DFT results

compound  symmetry  system  functional  remark  result
wet-chemical oxidation of the Si-H bond of SiF3-H by H2O2 with added HF in aqueous solution  -  3 more explicit waters, c(etchant) = 1 mol/L, etchant preassembled, oxidation in multiple steps  PBE0-D3(BJ)/SMD//B3LYP-D4  this method missed its lab check  Gibbs energy of activation at 25 °C taken as the largest increase from the reactants or any preceding minimum 62.8 kJ/mol; log10 of the per-bond transition state theory rate in s⁻¹ at 25 °C with 1 M preformed etchant complex 1.8
bare m-HfO2(-111) surface  -  F atom (bonded to Hf of the surface) of reacted ClF3 (split into ClF (on O) and 2 × F (on Hf)), 0.76 nm⁻² coverage  r²SCAN ΔSCF on r²SCAN+rVV10 geometries  not checked against measurements; other products may be lower  F 1s core-level shift vs. the mean of the 3 F atoms bonded to Cl in gas-phase ClF3 -3.38 eV; initial-state term of the F 1s core-level binding-energy shift relative to F with an Cl neighbour in gaseous ClF3, averaged over 3 such atoms -2.03 eV; ΔBE_final(F 1s) vs. F bonded to Cl in gas-phase ClF3, averaged over 3 atoms of this kind -1.35 eV
monoclinic O2Zr  P21/c  Ge-on-Zr substitution paired with a Ga-on-Zr substitution, lowest-energy configuration for each charge state  DD-r²SCAN  not checked against measurements  relaxation volume for q = -1, EF at the VBM -2.7 Å³; charge-state -1 relaxation volume, Fermi level pinned to the conduction band edge -3.0 Å³; sensitivity of the defect formation energy to biaxial tensile strain in the (001) plane, charge state -1, electron chemical potential at the VBM 275 meV/%; strain sensitivity of the charged-state formation energy at the VBM, q = -1, uniaxial tensile stress along [100], signed per unit tensile strain -1 meV/%
an O vacancy near the interface of SiO2 on Si0.75Ge0.25(110) strained to Si  -  2.4 Å into the amorphous SiO2 from interface 1, at a site bonded to 2 Si  HISS  one site in one model; not converged with the cell's size; the same calculation in HSE06 missed its lab check  disproportionation energy U_eff for 2 D^q → D^(q+1) + D^(q−1), q = +1 -2.72 eV
amorphous Ga-Zn-O with Ga:Zn = 2:1  -  O atom (bonded to 2 Ga and 1 Zn; to 2 Ga without the defect; 3.61 Å from the defect) at an O vacancy (charge 0; the missing O was bonded to 2 Ga and 1 Zn; nearest metals Ga at 1.5 Å, Ga at 1.6 Å, Zn at 3.3 Å, Ga at 3.3 Å and Ga at 3.5 Å)  DFT-r2SCAN  such values missed their lab check; a learned potential made the glass  electric quadrupole coupling constant C_Q of the O-17 nucleus 6.19 MHz; EFG asymmetry parameter η 0.39
gaseous Cr(CO)4(NH3)⁺  -  quartet, cation of: amminetetracarbonylchromium  ωB97X-D3(BJ)  a ground state's spin is unsure  Cr–C distance (center to ligand) 2.026 Å; internuclear separation R(Cr–N) 2.213 Å; smallest carbon–chromium–carbon angle 88 °; largest ∠C–Cr–C 161 °; C-Cr-N bond angle (min.) 99 °; ∠(C–Cr–N)_max 100 °
amorphous Ga-Zn-O with Ga:Zn = 5:1  -  Ga atom (with a share of the trapped electrons; neighbours O at 1.86, 1.87 and 1.94 Å; nearest metal Ga at 2.41 Å; 3.94 Å from the defect) at interstitial H (charge -1; as a hydroxyl; nearest metals Ga at 2.4 Å, Ga at 2.5 Å, Ga at 2.6 Å, Ga at 3.1 Å and Ga at 3.2 Å)  LAK ΔSCF on r²SCAN geometries  not checked against measurements; a learned potential made the glass; metals trap two of the electrons; includes a lasting rearrangement of the glass; without the cell's charged background, about 0.2 eV higher per unit of positive charge  core-electron binding energy shift ΔCEBE of Ga 2p from the Ga mean in the defect-free film -0.41 eV
bare rutile SnO2(110)  -  ordered monolayer of the sulfonic acid C4H10O3S (R-SO3H → RSO3* + H*, R = butyl, H* on a surface anion), coverage 3.11 molecules nm⁻², 2 per surface cell  r²SCAN+rVV10 on rev-vdW-DF2 geometries  not checked against measurements; sensitive to the slab's thickness  monolayer formation energy per molecule from the uncoated substrate and the vapor (negative values favorable) -3.28 eV
Li2Sn5  P4/mbm  cell and coordinates from the r²SCAN meta-GGA  r²SCAN with spin–orbit coupling + Boltzmann transport with a constant mean free path  the same calculation in r2SCAN missed its lab check  apparent carrier conc. n_Hall at 295 K (from magnitude of avg. RH) 16.4 ×10²² cm⁻³; Hall mobility μH at 295 K per nanometer of mean free path 0.340 cm2/V·s
4H-SiC substrate with its polar faces covered by nitrided SiO2  -  Si atom (bonded to 3 C at 1.87 to 1.90 Å; 3.2 Å from the defect's centre; 0.8 Å into the 4H-SiC from the interface at the Si face (0001) of 4H-SiC) at an O vacancy with added H (charge 0; spin moment 1 μB; 1.6 Å into the amorphous SiO2 from the interface at the Si face (0001) of 4H-SiC) in a stack  HSE06 ΔSCF  atoms' shifts narrowly missed their lab check; one small model of the interface; the mean of any spin-split line; a lower structure may be missing; the frozen core made Si's shifts 12% too large in test molecules  Si 2p chemical shift relative to the same atom in the absence of the defect -0.68 eV
glassy Y2Si2O7  -  one triplet O2 molecule, lowest-energy interstitial site of one cell, centre 2.42 Å from the nearest pristine host atom, shortest nonbonded contact O···O 2.53 Å, static configuration  r²SCAN+rVV10  a learned potential made the glass; the search can miss sites where the gas takes an electron or reacts  highest harmonic frequency of the guest (host atoms fixed) 1570 cm⁻¹; guest harm. vib. freq. (2nd highest, glass fixed) 250 cm⁻¹; harmonic wavenumber ν̃ of the 3rd highest guest mode in a rigid glass matrix 230 cm⁻¹; 4th highest guest harmonic frequency in the frozen-host approximation 180 cm⁻¹; 5th highest guest harmonic frequency in the frozen-host approximation 150 cm⁻¹; 6th highest guest harmonic frequency in the frozen-host approximation 110 cm⁻¹
pristine InP(110)  -  recoil ejection of In from the surface, one trajectory with 6.812 eV imparted along the outward normal to In lying 0.64 Å below the uppermost atom and held to the surface by 3 In-P bonds, 1.47 nm² surface cell at 0 K  r²SCAN molecular dynamics  -  In rise (t = 16.02 fs) 0.53 Å; In rise (t = 33.39 fs) 1.07 Å; In rise (t = 49.52 fs) 1.51 Å; In rise (t = 71 fs) 2.05 Å; In rise (t = 93.94 fs) 2.59 Å; In rise (t = 114.25 fs) 3.03 Å